amorphous SiO2 with 4.1 OH/nm², band of the Si-O stretch of OH bonded to Si (mixed with the motion of the slab's own bonds; the higher in wavenumber of 2 such; 4 modes per cell) at the reacting site before the step O-H* + O-MoOCl3* → (O)2MoOCl2* + HCl (earlier: MoOCl4 binds at O-H and loses Cl as HCl), 1.5 nm² cell / rev-vdW-DF2 (remark: such values missed their lab check in r2SCAN+rVV10; one small patch, and a learned potential made the glass) / intensity-weighted mean harmonic frequency: 993 cm^-1
Ru(0001) surface with a (2×2) overlayer of O in hcp hollows at 0.25 ML coverage, band of the antisymmetric Ru-O stretch of O bonded to C and three Ru (one mode per cell) at the reacting site after the step MeOH → OMe* + H* (MeOH dissociates at a bond to H), 1.0 nm² cell / GGA-PBEsol (remark: such values missed their lab check in r2SCAN+rVV10; the product may have lower forms) / harmonic frequency: 362 cm^-1
2H-WSe2, Ta-on-W substitution complexed with a P-on-Se substitution, 2H polytype, at the measured lattice, charge 0, Cs symmetry, local vibrational mode: the 3rd highest of 3, mainly a stretch of Ta-P / r²SCAN / harmonic vibrational frequency: 352 cm^-1
Si(110) with adsorbed H covering the rest of the surface, band of the bend of SiH bonded to three Si (4 modes per cell) beside the reacting site before the step SiH2Cl2(g) → SiH2Cl* + Cl* (at two bonded surface atoms (bare Ge and bare Ge)), 1.3 nm² cell / GGA-PBEsol / intensity-weighted mean harmonic frequency: 590 cm^-1
β-Si3N4(10-10) with 4.5 NH2 and 4.5 NH per nm², band of the bend of NH bonded to two Si (mixed with the rock of CH3 bonded to N; 2 modes per cell) at the reacting site after the step N-H* + Hf(NMe2)4 → N-Hf(NMe2)3* + HNMe2, 1.3 nm² cell / GGA-PBEsol (remark: such values missed their lab check in r2SCAN+rVV10; the product may have lower forms) / intensity-weighted mean harmonic frequency: 1110 cm^-1
AlN, N self-interstitial complexed with a B-on-Al substitution, charge +1, Cs symmetry, local vibrational mode: the 2nd highest of 2, mostly of atoms other than the defect's N and B, in a phonon gap / PBEsol at r2SCAN's lattice (remark: its lab check passed, but had no case like this; the ground state's spin is unsure) / harmonic vibrational frequency: 587 cm^-1
bixbyite Y2O3, Hf-on-Y substitution complexed with an Al-on-Y substitution, charge +1, C1 symmetry, local vibrational mode: the 2nd highest of 2 found about its light atoms, mostly of atoms other than the defect's Al / HSE06 at r2SCAN's lattice (remark: its lab check passed, but had no case like this; the structure may be metastable in r2SCAN) / harmonic vibrational frequency: 654 cm^-1
hydroxylated (-111)-oriented monoclinic HfO2 surface with 2.3 × 10¹⁴ terminal and 2.3 × 10¹⁴ bridging OH per cm², band of the symmetric Hf-O stretch of OH bonded to two Hf (mixed with the symmetric Hf-O stretch of O bonded to two Hf; 3 modes per cell) at the reacting site before the step (O)2HfCl2* + H2O → (O)2HfCl(OH)* + HCl (earlier: HfCl4 binds at O-H and loses Cl as HCl, then the grafted group loses Cl as HCl to another O-H), 1.3 nm² cell / GGA-PBEsol (remark: such values missed their lab check in r2SCAN+rVV10; less sure, as it couples to atoms that were held) / intensity-weighted mean harmonic frequency: 477 cm^-1
Ir(111), with a quarter layer of O in fcc hollows (2×2), band of the C-C stretch of CH3 bonded to C (mixed with the rock of CH3 bonded to C; bend of CH bonded to two C and Ru; one mode per cell) at the reacting site after the step Ru(EtCp)2 → C14H17Ru* + H* (Ru(EtCp)2 dissociates at a C-H bond of an ethyl's CH3), 1.0 nm² cell / rev-vdW-DF2 (remark: such values missed their lab check in r2SCAN+rVV10; the product may have lower forms) / harmonic frequency: 964 cm^-1
diamond-cubic Ge (Fd-3m), N on Ge's site next to interstitial O, at the measured lattice, charge -1, C1 symmetry, local vibrational mode: the 2nd highest of 4 / HSE / vibrational wavenumber in the harmonic approximation using a cell with 64 sites and a single k point: 675 cm^-1
clean Mo(110), band of the rock of CH3 bonded to C (the highest in wavenumber of 3 such; one mode per cell) at the reacting site after the step AlMe2(OiPr) → AlMe(OiPr)* + Me*, 1.1 nm² cell / rev-vdW-DF2 (remark: such values missed their lab check in r2SCAN+rVV10; the product may have lower forms) / harmonic frequency: 1149 cm^-1
zinc-blende GaAs (F-43m), Be on Ga's site next to S on As's site, charge 0, C3v symmetry, local vibrational mode: the highest of 2, 2-fold degenerate / RPBE at r2SCAN's lattice / vibrational wavenumber in the harmonic approximation using a cell with 64 sites and a single k point: 500 cm^-1